Compound & Space group & System & Method & Remark & Result \\
\hline
NiAl(s) growth from the gas-phase reactants Ni(CO)$_4$ + 2 Al(CH$_3$)$_2$Cl with Al(CH$_3$)Cl$_2$, 4 CO and 3 CH$_3$ as gaseous by-products & - & - & CCSD(T) with measured sublimation enthalpies and rev-vdW-DF2's formation energy of the solid & - & reaction enthalpy at 298 K 5.78 eV \\
polar orthorhombic HfO$_2$ (space group 29) with a cation-site Sn fraction of 6.25% & - & epitaxially strained to the (111) plane of the polar phase at +2% biaxial strain, in its own lowest-energy orientation, single Hf$_{30}$Sn$_2$O$_{64}$ SQS & r²SCAN+rVV10 & not checked against measurements & energy relative to the polar Pca21 film 0.0 meV per formula unit \\
baddeleyite-type HfO$_2$ & - & lanthanum-for-hafnium substitution next to lithium at an interstitial site (La$_{Hf}$–Li$_{i}$), ground-state configuration in each charge state & DD-r²SCAN & not checked against measurements & transition level above valence band (+2/+1) 0.62 eV; pressure coefficient of the transition level's height above the valence band (+2/+1) 38 meV/GPa; pressure coefficient of the transition level's depth below the conduction band (+2/+1) -30 meV/GPa \\
yttrium-doped InAs (F-43m) with a dopant concentration of 5.6×10²⁰ atoms/cm³ (3.12% of the indium replaced) & - & regular array of uncharged dopant atoms, r2SCAN+rVV10-optimized cell of the undoped host, spin-orbit effects omitted & HSE06 on r²SCAN geometries & not checked against measurements & mean energy of the Y d level in the conduction band (above the valence band edge) 2.73 eV; bottom of the Y d level in the conduction band (above the valence band edge) 2.73 eV; top of the Y d level in the conduction band (above the valence band edge) 2.73 eV; filling of the Y d level in the conduction band 0.0 %; share on Y of the Y d level in the conduction band 28 % \\
amorphous phase of In-Ga-Zn-O with 1:4:1 cation stoichiometry & - & Ga atom (bonded to 4 O; 3.38 Å from the defect) at an O vacancy holding one H (charge +1; as H on metal; the missing O was bonded to 1 In and 2 Ga; nearest metals Ga at 2.1 Å, In at 2.5 Å, Ga at 2.6 Å, Ga at 3.2 Å and Ga at 3.4 Å) & r2SCAN & such values missed their lab check; a learned potential made the glass & quadrupole coupling C_Q of ⁷¹Ga 13.9 MHz; field-gradient asymmetry η 0.03 \\
clean Ru(0001) & - & gain peak (mostly the antisymmetric C-H stretch of CH3 bonded to C; the lower in wavenumber of 2 such) in the infrared difference spectrum (after less before, reacting groups only, field normal to the surface, 20 cm-1 line width) of the step SiH3(NiPr2) → SiH3* + NiPr2*, 1.0 nm² per periodic cell & r²SCAN+rVV10 & not checked against measurements; the product may have lower forms & infrared intensity gained (per cell, as that of one line of the same height) 6.5 km/mol \\
fluorinated monoclinic ZrO2(-111), with 18.0 F per nm² & - & reaction Zr* + DME(g) → Zr(DME)* (DME = 1,2-dimethoxyethane) at a top Zr atom (originally bonded to 6 F; already out on the surface, 6.4 Å from its lattice site), in a rebuilt form of the surface, 1.33 nm² cell & HSE06-D3(BJ)//r²SCAN+rVV10 & not checked against measurements; includes a rearrangement of the surface; the surface has many rebuilt forms, and lower ones may exist; the surface is metastable, as it has a lower form & reaction energy of the ligand's uptake -2.13 eV \\
otherwise clean Si0.5Ge0.5(001)-2×1, strained to the lattice of Si (−2.0%) & - & reaction SnH3* → SnH2* + H* (decomposition of an adsorbed fragment; the group's H moves to a surface Si atom that is three or more bonds from its site, and its Sn atom bonds to a surface Si atom that is two bonds from its site) at the two atoms of one dimer (Si-SnH3 and Si-H), 2.36 nm² cell & transition-state theory on RPBE//r²SCAN+rVV10 & r2SCAN+rVV10 missed its lab check on barriers; a state with two lone dangling bonds may have a lower, spin-polarized form; one random arrangement of the alloy & log10 of the rate constant of crossing the barrier in s⁻¹ (400 °C) 9.2; log10 of the rate constant of crossing the barrier in s⁻¹ (600 °C) 9.9; log10 of the rate constant of crossing the barrier in s⁻¹ (800 °C) 10.4; log10 of the rate constant of crossing the barrier in s⁻¹ (1000 °C) 10.7 \\
argutite (GeO$_2$) & - & rhodium-for-germanium substitution (RhGe), M$_{tot}$ = 2 μ_B at q = +1, M$_{tot}$ = 1 μ_B at q = 0 & r²SCAN + one-dimensional multiphonon theory with HSE06 coupling & other routes probably dominate; such values missed their lab check badly, and real capture can be far faster & direct multiphonon capture cross-section at 300 K (hole capture at charge 0) 8.7e-21 cm² \\
*N$_2$H$_4$ → *NH$_2$NH + *H on PF$_3$*-precovered Ir(111), 2.9 PF$_3$* nm⁻² & - & slab cell with a surface area of 1.03 nm² & harmonic transition-state theory on optB88-vdW//rev-vdW-DF2 & the same calculation in rev-vdW-DF2 missed its lab check on clean surfaces' barriers; any barrier to entering the layer is left out & log10 of the reaction probability per collision from the gas (300 °C, if the layer doesn't block it) 0.0 \\
β-Si$_3$N$_4$(0001) with Cl and NH coverages of 6.0 and 6.0 nm⁻² & - & etch step (*N)2(*NH)SiCl + HF(g) + H2O(g) → (*N)2(*NH)SiF + HCl(g) + H2O(g) (HF replacing Cl, with H2O as the proton's relay), A$_{cell}$ = 1.50 nm² & HSE06-D3(BJ)//r²SCAN+rVV10 with a ωB97M-V cluster correction & not checked against measurements & co-adsorption energy of both molecules before reaction (negative if bound) -0.60 eV; reaction energy (from the separated reactants to the separated products) -0.53 eV; reaction energy (from the separated reactants to the adsorbed products, before desorption) -1.15 eV; desorption energy of both gaseous products 0.62 eV \\
Co & P63/mmc & free-standing 1.34 nm diameter [0001] nanowire, 54 atoms per repeat & r²SCAN on rescaled PBEsol geometries & not checked against measurements & excess energy over the bulk crystal (0 K) 0.495 eV/atom; excess energy per nominal surface area (0 K) 2.52 J/m² \\
extra platinum atom in CH$_2$-bridged organosilicate glass (SiCOH) with a CH$_2$ bridge fraction of 0.25 & - & net charge 0, mean of per-cell minimum-energy sites & DD-PBE0 on r²SCAN geometries & not checked against measurements; the glass is a bond-switching model & solution energy (against a free Pt atom) -2.34 eV \\
dissociation of adsorbed Si$_3$H$_8$ into adsorbed SiH$_3$SiH$_2$SiH$_2$ and H on W-covered, Si-terminated tetragonal WSi$_2$(112) (18.5 W nm⁻²) & - & slab cell with a surface area of 1.24 nm² & r²SCAN+rVV10//rev-vdW-DF2 & the same calculation in rev-vdW-DF2 missed its lab check on clean surfaces' barriers; an adsorbate has partly split; an adsorbed state may be short-lived; the layer is metastable; no saddle, as the path falls straight to the products; a reactant or product has no intact minimum; further bonds break past the saddle & energy of the proposed path's top above the separately adsorbed products 0.16 eV \\
MoCl$_5$* → MoCl$_4$* + Cl* on Mo(321) precovered with 10.8 H/nm² & - & slab cell with a surface area of 1.11 nm² & RPBE//rev-vdW-DF2 & it may split as it lands; the saddle has no imaginary mode on a rigid slab; the layer rearranges into a higher form than its reference, and a lower one may exist; further bonds break past the saddle & activation barrier from the adsorbed reactant 0.24 eV \\
amorphous HfO2 on amorphous In3GaZn2O8 & - & O atom (bonded to 1 O at 1.47 Å and 2 Hf at 2.16 to 2.20 Å; bonded to the added O; 0.1 Å into the amorphous HfO2 from the interface) at interstitial O (charge 0; 0.4 Å into the amorphous In3GaZn2O8 from the interface) in a stack & HSE06 ΔSCF & atoms' shifts narrowly missed their lab check; one small model of the interface & core-level O 1s binding-energy shift (relative to the mean line inside the amorphous HfO2 without the defect) 2.41 eV \\
sublimation 1/2 Al2(C8H15N2)2(Et)4(s) → AlC12H25N2(g) (C8H15N2 has SMILES CCC(C)N=C1CCC[N-]1) & - & P21/c molecular crystal with 2 formula units in the primitive unit cell & r²SCAN+rVV10//rev-vdW-DF2 & the same calculation in rev-vdW-DF2 missed its lab check on differences between like compounds & sublimation enthalpy at 298 K 140.4 kJ/mol \\
beta-Ga$_2$O$_3$ & C2/m, no. 12 & osmium-for-gallium substitution (OsGa), Ga sublattice position coordinated by 6 O atoms, mean separation 2.00 Å, total spin magnetization 2 μB (charge state +1), 1 μB (charge state 0) & HISS & this method missed its lab check & transition level above valence band (+1/0) 3.95 eV; transition level below conduction band (+1/0) 1.44 eV \\
splitting of surface-bound AlI$_3$ into surface-bound AlI$_2$ and I on the Al/Rh-terminated (110) face of RhAl already carrying 15.8 adsorbed aluminum atoms per square nanometer & - & slab cell with a surface area of 1.01 nm² & harmonic transition-state theory on RPBE//rev-vdW-DF2 & the surface itself rearranges; may be too fast, as any rise to the separated fragments isn't counted & log10 of the forward rate constant in s⁻¹ (200 °C) 11.0; log10 of the forward rate constant in s⁻¹ (300 °C) 11.2; log10 of the forward rate constant in s⁻¹ (400 °C) 11.4; log10 of the reaction probability per collision from the gas (300 °C) 0.0 \\
c-BAs & - & silicon-for-boron substitution next to a boron vacancy (SiB–VB), ground-state configuration in each charge state & HSE06 & the spin is unsure; not checked against measurements & transition level above the valence band top at a hydrostatic volume change of -1.5% (0/-1) 0.768 eV; transition level above the valence band top at a hydrostatic volume change of +1.5% (0/-1) 0.780 eV; transition level above the valence band top at -2% biaxial strain in the (001) plane in the most favourable orientation (0/-1) 0.764 eV; transition level above the valence band top at +2% biaxial strain in the (001) plane in the most favourable orientation (0/-1) 0.584 eV; transition level above the valence band top at -1% strain under uniaxial stress along [110] in the most favourable orientation (0/-1) 0.667 eV; transition level above the valence band top at +1% strain under uniaxial stress along [110] in the most favourable orientation (0/-1) 0.727 eV \\
cubic MgAl$_2$O$_4$ & Fd$\bar{3}$m, no. 227 & spinel, [110] tension, all other stress components relaxed & r2SCAN & on a k-mesh that may miss the band edges; past the first instability in r2SCAN & theoretical band gap (at 32.5% tensile strain) 3.96 eV; theoretical band gap (at 35% tensile strain) 3.76 eV; theoretical band gap (at 37.5% tensile strain) 3.56 eV; theoretical band gap (at 40% tensile strain) 3.37 eV \\
first intermediate in the aqueous cleavage of the Si-C bond of SiF3-CH2SiH3 (a cluster model of SiC or SiCO) by NH2O⁻ & - & 3 further explicit waters, etchant at 1 mol/L, associative path; at this point: adduct & ωB97M-V/SMD//B3LYP-D4 & - & Si-C Wiberg bond order (bond to the leaving group) 0.74; intrinsic atomic orbital charge on the central Si 1.89 e; intrinsic atomic orbital charge on the leaving C -1.13 e; Si-O Wiberg bond order (new bond) 0.68 \\
diamond cubic Si & Fd$\bar{3}$m, no. 227 & substitutional zinc next to carbon at an interstitial site (Zn$_{Si}$–C$_{i}$), total spin moment of 0 μB in the 0 charge state and 1 μB in the -1 charge state, with a metastable structure in the -1 charge state & DD-r²SCAN & it has rearranged away from the named sites; the same atoms are lower as another defect; such values missed their lab check & relaxation energy (charge 0, from the geometry of charge -1) 0.10 eV; Huang Rhys factor (charge 0, from the geometry of charge -1) 9.1; effective phonon energy (charge 0, along the 0/-1 configuration coordinate) 11 meV; relaxation energy (charge -1, from the geometry of charge 0) 0.10 eV; Huang Rhys factor (charge -1, from the geometry of charge 0) 8.9; effective phonon energy (charge -1, along the 0/-1 configuration coordinate) 12 meV \\
SiHI$_2$/Cl-covered δ-Ni$_2$Si(100) (b < a < c, Ni-terminated, 5.7 Cl/nm²) & - & slab cell with a surface area of 1.05 nm² & optB88-vdW//rev-vdW-DF2 & the same calculation in rev-vdW-DF2 missed its lab check on clean surfaces & formation energy (against HI(g), SiH4(g) and H2(g)) -3.09 eV \\
an O vacancy near the interface of SiO2 on relaxed Si0.25Ge0.75(001) & - & 1.6 Å into the amorphous SiO2 from interface 2, at a site bonded to 2 Si & TASK & one site in one model; the same calculation in HSE06 missed its lab check & effective correlation energy U (charge +1) -2.46 eV \\
InAs & F-43m & (111) surface, 21.2 Å slab, relaxed in the 1×1 cell, cut between atomic planes 2.65 Å apart, with In outermost on one side and As on the other, on the side cut with In outermost, for the As atom 0.85 Å below the outermost atom & r2SCAN & may depend on the slab's thickness & outward displacement from the bulk site 0.05 Å; lateral displacement from the bulk site 0.00 Å; Bader charge -0.80 e; shortest As-In distance 2.635 Å; atomic magnetic moment 0.08 μB \\
amorphous SiOCN with 11% H (modelled as Si40O40N18C10H14) & - & reaction Si-O + HBr → Si-Br + H-O of one molecule with one Si-O bond, at one 1.63 Å bond picked for a low transition state, with the attacked Si bonded to 4 O, and the leaving O to 2 Si at an angle of 144° to the bond & transition-state theory on r²SCAN+rVV10 & not checked against measurements; the glass is a bond-switching model; may be several orders of magnitude too high; rough, as the saddle's unstable mode wasn't resolved; no tunnelling or back reaction & log10 of the rate constant in s⁻¹ (once the molecule is beside the bond, 25 °C) -4.2; log10 of the rate per bond in s⁻¹ (in equilibrium with the gas at 1 bar, 25 °C) -4.2 \\
bare Ta(110) & - & O atom (bonded to 3 Ta of the surface) of adsorbed atomic O, coverage 0.81 per nm² & r²SCAN ΔSCF on r²SCAN+rVV10 geometries & not checked against measurements & core-level O 1s binding-energy shift (relative to O bonded to 2 H in gaseous H2O, after adding the adsorbate-free surface's work function) -4.39 eV; initial-state part of the O 1s shift (relative to O bonded to 2 H in gaseous H2O, after adding the adsorbate-free surface's work function) 1.43 eV; final-state (screening) part of the O 1s shift (relative to O bonded to 2 H in gaseous H2O, after adding the adsorbate-free surface's work function) -5.82 eV \\
α-cristobalite SiO$_2$(101) surface with 4.9 single silanol groups/nm² & - & reaction Ge-O-H* + ZrCl4 → Ge-O-ZrCl3* + HCl (next cycle's ligand exchange; following O-H* + GeCl4 → O-GeCl3* + HCl and then O-GeCl3* + H2O → O-GeCl2(OH)* + HCl and then O-GeCl2(OH)* + H2O → O-GeCl(OH)2* + HCl and then O-GeCl(OH)2* + H2O → O-Ge(OH)3* + HCl; the grafted Ge is bonded to one O of the surface), A$_{cell}$ = 1.63 nm² & r²SCAN+rVV10 & - & highest occupied level of the slab (after the step, with any gaseous product gone, relative to vacuum) -7.83 eV; lowest unoccupied level of the slab (after the step, with any gaseous product gone, relative to vacuum) -2.97 eV; change in the cell's outward dipole (after the step, with any gaseous product gone, from the surface before the step) -0.36 e Å \\
rutile TiO2 & P42/mnm & Co on Ti's site, charge +1, spin 1, about C1 symmetry, nucleus: O with 3 Ti at 1.90 to 2.02 Å, 2.83 Å from the atom with the most spin & DD-PBE0 on HSE06 geometries & this charge is never the stable one; the sign means little, as η is near 1 & quadrupole coupling eQVzz/h of ¹⁷O 1.46 MHz \\
wurtzite GaN & P63mc & Ca on Ga's site next to interstitial F, charge -1, C1 symmetry, local vibrational mode: the 4th highest of 9, mostly of atoms other than the defect's F, in a phonon gap & r2SCAN & its lab check passed, but had no case like this & harmonic wavenumber 506 cm-1; harmonic wavenumber (¹⁵N in place of ¹⁴N at an N 2.42 Å from the defect's F) 494 cm-1 \\
amorphous InGaZnO$_4$ (a-InGaZnO$_4$) & - & 20 O atoms (those within 4 Å of the defect) at an O vacancy with one H 2.7 Å away (charge -1; as H on metal; the missing O was bonded to 1 In and 3 Zn; the metals nearest to the vacant site are In at 1.4 Å, Zn at 2.2 Å, Zn at 2.4 Å, Zn at 3.0 Å and In at 3.2 Å) & r2SCAN & not checked against measurements; a learned potential made the glass; metals trap two of the electrons, and in HSE06 such forms are almost never as stable as charge +1; includes a lasting rearrangement of the glass; without the cell's charged background, about 0.2 eV higher per unit of positive charge & mean initial-state O 1s binding-energy shift (relative to the same atoms without the defect) -0.10 eV \\